First-principles data

DFT-HSE06 predicts that a Ti interstitial defect (Ti_i) in GaN (charge +2, spin 1, about C3v symmetry, nucleus: N with 4 Ga at 1.91 to 1.95 Å, 4.14 Å from the atom with the most spin, mean of 3 alike) has a ¹⁴N principal hyperfine coupling constant (smallest in magnitude) of 1.31 MHz, a nitrogen-14 hyperfine interaction tensor eigenvalue with the middle absolute value of 1.31 MHz, a largest-magnitude principal component of the nitrogen-14 hyperfine interaction of 1.74 MHz and a part of the ¹⁴N hyperfine constant a_iso due to core-electron spin polarization of -0.08 MHz.

transition-state theory on r2SCAN+rVV10 gives the reaction O-H* + HfI4 → O-HfI3* + HI at a full inhibitor layer of acetylacetone (enol) (bound by Hacac + OH* → C5H7O2* + H2O; 3.3 per nm²), less one molecule per cell, on amorphous HfO2 surface bearing 6.7 OH groups per nm² (1.19 nm² supercell, gas pressure 10 Pa) (remark: not checked against measurements; one patch of a glass that a learned potential made; the separated products may be too high; with estimated vibrations) an Arrhenius activation energy of the gaseous product's desorption step, 250 °C of 0.41 eV, a log₁₀ of the Arrhenius prefactor for desorption of the gaseous reaction product, in s⁻¹, at 250 °C of 15.5 and a log10[k_des(product) (s⁻¹)] at 250 °C of 11.5.

r2SCAN on r2SCAN+rVV10 geometries predicts that a C atom (in C8H14HfNO; bonded to 3 H and N; one of 2 alike) of the adsorbed product of the step O-Hf(C5H5)(NMe2)2* + MeOH → O-Hf(C5H5)(NMe2)(OMe)* + HNMe2 (earlier: HfCp(NMe2)3 binds at O-H and loses NMe2 as HNMe2) on α-cristobalite SiO2(101) with 4.9 single silanols per nm² (coverage 0.61 per nm²) (remark: the product may have lower forms) has a ground-state partial charge on C from Bader analysis of 0.38 e, an atoms-in-molecules (AIM) charge on C with the core vacancy present and its charge counted of -0.74 e and a Bader electrons gained by the adsorbate upon core-hole creation (overestimates the charge transfer) of 0.07.

ωB97M-V//PBE0-D3(BJ) gives the gas-phase reaction Zr(NMe2)3(OEt) → Zr(NMe2)3(OH) + C2H4 (remark: not checked against measurements) a reaction enthalpy change, ΔH_rxn (298 K) of 62.1 kJ mol⁻¹, a Gibbs free energy of reaction at 298 K and 1 bar of 12 kJ mol⁻¹, a Gibbs free energy of reaction at 500 K and 1 bar of -25 kJ mol⁻¹ and a Gibbs free energy of reaction at 700 K and 1 bar of -63 kJ mol⁻¹.

DFT-HSE06 gives an O atom (bonded to 2 Si at 1.59 to 1.79 Å with an angle of 134°; 2.3 Å from the defect's centre; 4.1 Å into the amorphous SiO2 from the interface) at interstitial H (charge -1; 5.2 Å into the amorphous SiO2 from the interface) in a stack of monoclinic-phase (001) HfO2 on top of a-SiO2 (remark: one small model of the interface) an IAO partial charge on O in the ground state of -0.94 e.

rev-vdW-DF2 on r2SCAN+rVV10 geometries gives one potassium atom on an unsupported 1T-PtS2 monolayer with two sulfur vacancies, one on each side, at the closest possible distance (remark: the same calculation in r2SCAN+rVV10 missed its lab check; the empty opening is metastable) a depth of the deepest binding site below the free-atom energy (positive if bound) of 3.01 eV, a saddle-point energy for permeation relative to the free atom of 0.69 eV, an energy relative to an adatom on the pristine sheet at its deepest site of -1.00 eV and an energy of the penetration transition state referenced to the adatom on the pristine sheet of 2.69 eV.

RPBE gives Ni-site Cl at the [1-10] symmetric tilt Σ3 (112) grain boundary in CsCl-type NiAl (areal solute density 1/0.80 nm⁻²) (remark: not checked against measurements) a Rice-Wang embrittlement energy per solute atom, signed negative for embrittlers and positive for cohesion enhancers, solute at its lowest-energy site on either fracture surface of -4.80 eV.

DFT-HSE06 predicts that a vacancy of Mo in free-standing monolayer MoS2 (2H) under 2% biaxial compression has a largest stable q (signed) of 1 e and a minimum stable charge state of -2 e.

r2SCAN+rVV10 predicts that one Ti atom on free-standing pristine monolayer h-BN (at the transition state for passing through) has a distance from the sheet's mid-plane of 0.34 Å, a Bader charge on the Ti atom of 1.74 e, a Hirshfeld atomic spin moment, Ti of 0.57 Bohr magnetons, a net spin moment of 2 Bohr magnetons, a distance of closest approach between Ti and N atoms of 1.85 Å and a distance of closest approach between Ti and B atoms of 2.06 Å.

HSE06 + transition-state theory with r2SCAN prefactors gives V_O defect in amorphous In-Ga oxide, In/Ga = 1/1 (sample #4, 180 atoms) (remark: a learned potential made the glass; not checked against measurements; corrected for the glass's own relaxation) a lg(D / cm² s⁻¹) at 100 °C for q = +2 of -22.3, a lg(D / cm² s⁻¹) at 200 °C for q = +2 of -17.8, a lg(D / cm² s⁻¹) at 300 °C for q = +2 of -14.9 and a lg(D / cm² s⁻¹) at 400 °C for q = +2 of -12.9.

r2SCAN+rVV10 gives the (100) surface of tetragonal (P42/nmc) Hf0.5Zr0.5O2 (indexed on the primitive cell, with water at a chemical potential of -1.5 eV from a free molecule's energy at 0 K, lowest termination found) (remark: not checked against measurements) a water coverage of 2.7 H2O per nm².

DFT-HSE06 predicts that a Cr substitutional on Bi (CrBi) in rhombohedral Bi2Te3 (remark: this method missed its lab check) has an upper limit of the stable charge-state range of 0.00 e and a lowest thermodynamically stable charge state of -1 e.